| crystal | space group | system | method | remark | result |
|---|---|---|---|---|---|
| short-circuited Al(111)/wurtzite Al0.67Sc0.33N(0001)/Al(111) capacitor | - | 8 cation planes thick, ordered alloy with zigzag chains of the rarer cation, fcc Al strained to fit the film, abrupt single-domain model, with 1 N added for each outermost cation at its top interface, polarized toward the top interface | RPBE on r²SCAN+rVV10 geometries | not checked against measurements; an electrode reconstructed; a band edge is near the Fermi level in r2SCAN+rVV10, so carriers may spill into the film | internal electric field along the film normal (positive along the polarization) -3.7 MV/cm |
| NiSbS | P213, no. 198 | after r2SCAN structural relaxation | r²SCAN + SOC | - | resistivity–mean free path product, constant-λ approximation 28.8 ×10⁻¹⁶ Ω m² |
| ceria (CeO2) | Fm-3m, no. 225 | In(Ce) | HSE06 hybrid DFT | - | nearest-neighbour In–O distance, charge state +2 2.12 Å; In off-site displacement, q = +2 0.46 Å; nearest-neighbour In–O distance, charge state +1 2.11 Å; In off-site displacement, q = +1 0.37 Å; nearest-neighbour In–O distance, charge state -1 2.35 Å; In off-site displacement, q = -1 0.00 Å |
| Sb-doped, O-deficient tetragonal ZrO2 (P42/nmc) with Sb on 12.5% of cation sites and compensating vacancies on 3.12% of O sites | - | fully relaxed, single Zr28Sb4O62 SQS | r²SCAN+rVV10 | not checked against measurements; the tetragonal cell is distorted, and is tetragonal only on average | average high-frequency dielectric constant ε_∞ 5.27 |
| HF-treated ZnO(10-10) (wurtzite, bare before treatment, 8.9 molecules adsorbed per nm²) | - | 1.34 nm² supercell | r²SCAN+rVV10 | a rebuilt layer, which a real surface needn't reach | mean net atomic charge (Bader) of added F with 2 Zn neighbors -0.76 e; average F–Zn distance for added F with 2 bonded Zn neighbours 1.938 Å |
| gas-phase ion-pair dissociation e⁻ + TiBr2 → TiBr⁺ + Br⁻ + e⁻ | - | - | B2GP-PLYP-D3(BJ)//ωB97X-D3(BJ) | not checked against measurements | thermochemical threshold at 0 K 8.13 eV |
| reaction Ni(dmap)* → Ni* + dmap* on Ni/Si-terminated NiSi(111) | - | dmap: 1-dimethylamino-2-propoxide | harmonic transition-state theory on rev-vdW-DF2 | this method missed its lab check on barriers | log10 of the forward rate constant in s⁻¹ at 200 °C 1.7; log10 of the forward rate constant in s⁻¹ at 300 °C 3.7; log10 of the forward rate constant in s⁻¹ at 400 °C 5.1; log10(k_rev/s⁻¹) at 300 °C, per site at unit coverages 6.7 |
| reaction Pt(acac)2(g) + 1/3 Si3H8(g) → PtSi(s) + 2 CH3C(O)CHCCH2(g) + 1/3 H2(g) + 2 H2O(g) | - | acac: acetylacetonate | CCSD(T) with measured sublimation enthalpies and rev-vdW-DF2's formation energy of the solid | - | ΔH_r at 298 K -0.01 eV |
| wurtzite GaN | - | Va(N)–As(N) complex, charge 0, spin 1/2, about Cs symmetry, nucleus: Ga with 3 N at 1.94 to 1.99 Å, with the most spin, mean of 2 alike | DD-PBE0 on HSE06 geometries | - | e²qQ/h for ⁶⁹Ga 27.5 MHz; Voronoi spin population of the atom 0.168 electrons |
| H3O⁺-assisted cleavage of the Si–O bond by HF in water for the Si(OSiH3)(OH)F-OSiH3 cluster model of SiO2 | - | microsolvated by 3 additional H2O, c(preassociated etchant) = 1 mol/L, associative path | r²SCAN-D4/SMD//B3LYP-D4 | this method missed its lab check | Gibbs free energy barrier at 25 °C (largest rise from the reactants or any preceding minimum) 52.4 kJ/mol; log10(k_Eyring/s⁻¹) per bond at 25 °C with 1 mol/L pre-associated etchant 3.6 |
| a (001) superlattice of anatase TiO2 and ZrO2 | - | 3 and 1 cation planes in turn, stress-free, space group C2, the ideal anatase cell's axes a ≤ b | DFT (PBEsol) | not checked against measurements | site-averaged Ti polar displacement δ_a 0.023 Å; avg. Ti polar shift ∥ b 0.023 Å; average polar displacement of Ti along c 0.000 Å |
| bare Cu(100) surface | - | ordered monolayer of the phosphonic acid C10H6F17O3P (R-PO(OH)2 → RPO3H* + ½ H2, R = 1H,1H,2H,2H-perfluorodecyl), coverage 2.25 molecules nm⁻², 1 per surface cell | optB88-vdW on rev-vdW-DF2 geometries | this kind of calculation missed its lab check; such changes were mostly too negative; noisy by about 0.05 eV | Φ_coated − Φ_uncoated -0.57 eV |